DFT results

Cu interstitial defect in hydrogenated amorphous silicon nitride with excess Si (SiN:H, 13 at.% H), Fermi level at mid-gap by PBEsol on r2SCAN geometries (remark: not checked against measurements; the glass is a bond-switching model) → lowest-energy charge state 1 e
4H-SiC(0001), with one OH on each top Si atom, ordered monolayer of the silanetriol C8H20O3Si (O-H* + R-Si(OH)3 → O-Si(OH)2R* + H2O, R = octyl), 4.07 molecules per nm², 1 per cell by rev-vdW-DF2 (remark: on the hexagonally stacked one of this polytype's two terraces; the silanes aren't cross-linked) → tail gauche bond count 0 per cell, average number of bonds to the surface 1 per molecule, Si(molecule)–O(surface) bond length 1.65 Å
HfN (space group Fm-3m, No. 225), randomly distributed substitutional O on N sites, 12.0 per 100 lattice sites, or 24% of the N sites by LDA on PBEsol geometries → DOS at E_F 0.30 states/(eV atom)
B-O5Ta2, interstitial Pd (Pd_i) by r2SCAN (remark: this charge state isn't settled) → shortest Pd–O bond length, q = +2 2.09 Å
CsCl-type MgRh by PBEsol (remark: not checked against measurements) → total Fermi surface area, summed over both spins 40.2 Å⁻², average Fermi velocity 7.62 ×10⁵ m/s, DOS at E_F 0.540 states/(eV atom)
Mo(110)-(2×1)-O (θ = 1/2, 3-fold hollow sites), surface Mo atom (bonded to O and 10 Mo, and to O of the adsorbate; 1.1 Å below the adsorbate-free surface's top heavy atom) beside intact adsorbed MeSO3H, coverage 0.89 per nm² by r2SCAN on r2SCAN+rVV10 geometries (remark: at best metastable, as a reacted form is lower) → ground-state Bader charge of Mo 0.54 e, Mo Bader charge (core-hole state, incl. hole charge) 0.11 e
GaInO4Zn (space group P2/m, No. 10), O-O pair (O_i–O_i), Ga and Zn ordered in rows, charge -2, on the O site with 2 Ga at 1.89 to 1.90 Å and 2 Zn at 1.99 to 2.34 Å by r2SCAN (remark: such values missed their lab check) → oxygen 1s initial-state core-level shift (CLS) in binding energy with respect to the pristine crystal, for the one atom with the lower value among 2 inequivalent types 3.0 Å from the center of the defect -0.89 eV, O 1s BE(defective) − BE(pristine), initial state only, single atom, higher-valued of 2 kinds of site at 3.0 Å from the defect centre -0.59 eV, initial-state ΔBE(O 1s) vs. defect-free crystal (single atom at r = 3.1 Å from defect center) -1.25 eV, initial-state ΔBE(O 1s) vs. defect-free crystal (single atom at r = 3.2 Å from defect center) -1.27 eV, initial-state ΔBE(O 1s) vs. defect-free crystal (single atom at r = 3.7 Å from defect center) -1.04 eV, initial-state ΔBE(O 1s) vs. defect-free crystal (single atom at r = 3.9 Å from defect center) -0.78 eV
slab model of the monoclinic ZrO2 (010) surface (P21/c, free-standing, 6 cation layers), with 1 H2O taken up on each face per 27 Å² cell by one-shot HSE06 on r2SCAN+rVV10 orbitals and geometries (remark: this method missed its lab check; sensitive to the arrangement of H; the k-mesh can miss a band edge) → IP (bulk VBM, higher-vacuum-level side) 7.83 eV, ionisation potential from the bulk valence band maximum at the lower-vacuum-level face 7.56 eV
H/Si(111) (1 ML, one H on each top Si), C atom (in C5H3F6O2; bonded to 3 F and C; one of 2 alike) of reacted hexafluoroacetylacetone (enol) (turned into C5H3F6O2 (with H from the slab, on Si)), coverage 0.87 per nm² by HSE06 ΔSCF on r2SCAN+rVV10 geometries (remark: not checked against measurements; other products may be lower; less sure, as electrons probably drifted into a level that the hole pulls down) → C 1s core-level shift (CLS) referenced to C in gas-phase hfacH bound to 3 F and C with bond lengths to heavy atoms of 1.34, 1.34, 1.34 and 1.52 Å -2.07 eV
gaseous Ga(OH)3, name: trihydroxogallium by r2SCAN-D4//ωB97X-D3(BJ) (remark: not checked against measurements) → vertical ionisation energy (VIE) 10.87 eV, adiabatic ionisation potential (AIP) 10.52 eV, adiabatic electron affinity E_ea 0.68 eV, anion VDE 1.99 eV
gas-phase reaction [Zn(NCO)2]2 → 2 Zn(NCO)2 by ωB97M-V//PBE0-D3(BJ) (remark: not checked against measurements) → dissociation enthalpy (T = 298 K) 112.7 kJ mol⁻¹, ΔG_r at 298 K and 1 bar 60 kJ mol⁻¹, ΔG_r at 500 K and 1 bar 23 kJ mol⁻¹, ΔG_r at 700 K and 1 bar -15 kJ mol⁻¹
amorphous In-Zn oxide (In:Zn = 1:5), Zn atom (neighbours O at 1.95, 2.02, 2.02 and 2.11 Å; H at 1.69 Å; nearest metal Zn at 2.95 Å; 1.69 Å from the defect) at interstitial H (charge 0; as H on metal; nearest metals Zn at 1.7 Å, Zn at 1.7 Å, Zn at 2.4 Å, Zn at 2.7 Å and Zn at 2.8 Å) by HSE06 on r2SCAN geometries (remark: a learned potential made the glass; this form is never the stable one in HSE06) → s-projected atomic spin population (PAW sphere) -0.010 electrons, p-orbital spin population in the atom's PAW sphere -0.004 electrons, d component of the site-projected spin magnetisation (PAW sphere) 0.092 electrons
the gas-phase dissociative ionization e⁻ + Si(OH)(OtBu) → Si(OH)⁺ + OtBu + 2 e⁻ by ωB97M-V//ωB97X-D3(BJ) (remark: not checked against measurements) → thermochemical onset at 0 K 11.32 eV
the reaction H2* → 2 H* on Al/Rh-terminated RhAl(110) by harmonic transition-state theory on rev-vdW-DF2 (remark: this method missed its lab check on barriers; it probably has a faster way to split) → base-10 logarithm of the per-site reverse rate constant in s⁻¹ at 300 °C and unit coverages 8.9, log10 of the probability of reaction per surface impingement from the gas at 300 °C 0.0
gas-phase reaction InEt3 → InHEt2 + C2H4 by CCSD(T)//PBE0-D3(BJ) (remark: not checked against measurements) → enthalpy change of the reaction at 298 K 97.3 kJ mol⁻¹
Mo(NtBu)2(NMe2)2 adsorbed on TiN(111), with a full layer of O in the places of the next N, coverage 0.68 per nm², intact by rev-vdW-DF2 (remark: an idealized termination; a bond of the surface opens) → minimum N-Ti distance between adsorbate N and surface Ti 2.07 Å